DFT results

Formula  Symmetry  Case  Method  Result
Ag5Al3  No. 115  Ga dopant on an Al site (next to 8 Ag and 4 Al), substitution level 1/12  r²SCAN-L  density of electronic states g(E) within roughly 0.4 eV on either side of the Fermi level 0.284 states/eV per atom
Mg2Rh(110)  No. 139  6.7-Å-thick slab  v2-sregTM  E_vac − E_F 4.09 eV